Simulation summary

Q: What does GGA-PBEsol give for Ru at the Σ7 symmetric tilt GB with (321) boundary plane and [-111] rotation axis in fcc Rh (one solute atom per 0.81 nm²) (remark: only its sign in r2SCAN was checked against measurements)?
A: The Rice-Wang change in the work of separation per solute atom (negative if embrittling) (solute at its most stable site on either fracture surface) is -0.05 eV.

Task: estimate the r²SCAN-D4/SMD//B3LYP-D4 with no outer waters result for the aqueous conversion of [Te(C4H4O6)(OH)2] (seesaw, singlet, ligand bound by 1 alcohol O and 1 carboxyl O, protonated at alcohol O and carboxyl O) to [Te(C4H4O6)(OH)2(H2O)2] (octahedral, singlet, ligand bound by 1 alcohol O and 1 carboxyl O, protonated at alcohol O and carboxyl O) (balanced by liquid water; ligand, in any protonation state: L-tartrate) (remark: not checked against measurements).
Answer: standard Gibbs energy change at 25 °C 14.5 kJ/mol

Task: estimate the GGA-PBEsol result for GaN (wurtzite), Zn content 16.7% and Si content 16.7% of cation sites ((0001) film at -2% biaxial strain, one quasi-random Ga32Zn8Si8N48 cell, lowest unconstrained path found for polarization reversal in 48 formula units) (remark: not checked against measurements).
Answer: switching barrier 113.8 meV per formula unit

Task: estimate the r²SCAN result for Zn2SnO4 (P4122) with In replacing 12.5% of the Zn atoms, i.e. 3.1×10²¹ In atoms per cm³ (periodic array of neutral dopants, site beside 4 O, at the undoped r2SCAN lattice, site symmetry 2, no spin-orbit coupling) (remark: the same calculation in HSE06 missed its lab check; another form is close in energy, and other methods may prefer it; the Fermi level is uncertain).
Answer: Fermi level above the valence band edge 3.618 eV and rise of the absorption edge 1.612 eV

Task: estimate the HSE result for a Ga atom occupying a Si lattice site complexed with a Mg atom occupying a Si lattice site in 4H-SiC (4H polytype, charge 0, spin 3/2, on the hexagonal site of Si and the quasi-cubic site of Si, about Cs symmetry, nucleus: Mg with 4 C at 2.08 to 2.17 Å, part of the defect, 2.08 Å from the atom with the most spin) (remark: the isotropic part lacks core polarization).
Answer: principal ²⁵Mg hyperfine value (smallest in size) 8.57 MHz, principal ²⁵Mg hyperfine value (middle in size) 9.14 MHz and principal ²⁵Mg hyperfine value (largest in size) 10.4 MHz

Task: estimate the ωB97M-V//r²SCAN+rVV10 result for Si2H6 adsorbed on hydroxylated monoclinic HfO2(001), with 7.6 bridging OH per nm² (coverage 0.95 per nm², intact) (remark: not checked against measurements).
Answer: adsorption energy (negative if bound) -0.56 eV

Task: estimate the optB86b-vdW result for a bilayer of H-MoSTe (Te-Mo-S from the bottom) on H-MoSTe (S-Mo-Te from the bottom) in AbA BaB stacking (sites lettered from the bottom, anions in capitals) (remark: not checked against measurements).
Answer: computed band gap 0.90 eV

Q: What does rev-vdW-DF2 give for outward H diffusion at the Si-terminated h-MoSi2(10-11) surface (1.4 H atoms/nm², from its most stable site up to 2.15 Å deep to that on the surface) (remark: not checked against measurements)?
A: The overall barrier (without zero-point energy) is 0.01 eV, the zero-point correction to the barrier is -0.03 eV and the rate prefactor (300 °C) is 8.6e+12 s⁻¹.

Q: What does RPBE on r²SCAN geometries give for K migration by the vacancy mechanism in Nb4N3 (I4/mmm) (on Nb's site, paired with a vacancy of Nb) (remark: not checked against measurements; the host rearranges differently round the pair and the lone vacancy)?
A: The solute-vacancy binding energy (positive if they attract) is 0.26 eV.

Task: estimate the harmonic transition-state theory on RPBE//rev-vdW-DF2 result for the reaction Al(C2H5)3* → Al(C2H5)2* + C2H5* on Al-terminated Al3Ti(110) precovered with 5.0 C2H5 per nm² (1.4 nm² cell) (remark: the layer rearranges into a higher form than its reference, and a lower one may exist; may be too fast, as any rise to the separated fragments isn't counted; further bonds break past the saddle).
Answer: log10 of the reaction probability per collision from the gas (300 °C, if the layer doesn't block it) -42.0

Q: What does r²SCAN give for a Si vacancy with added H near the interface of Si3N4 on Si(001) (3.8 Å into the Si from interface 1) (remark: one site in one model; a broken-symmetry spin state; the same calculation in HSE06 missed its lab check)?
A: The transition level above valence band of Si (0/-1) is 0.58 eV.

Q: What does PBEsol on HSE06 geometries give for a Ga atom occupying an Al lattice site complexed with an O atom occupying a N lattice site in 2H-AlN (charge 0, spin 1/2, about Cs symmetry, nucleus: Al with 4 N at 1.87 to 1.90 Å, 3.09 Å from the atom with the most spin, mean of 2 alike) (remark: this charge is never the stable one; the isotropic part lacks core polarization)?
A: The isotropic ²⁷Al hyperfine coupling a is 22.3 MHz and the axial ²⁷Al hyperfine coupling b (A∥ = a + 2b) is 0.94 MHz.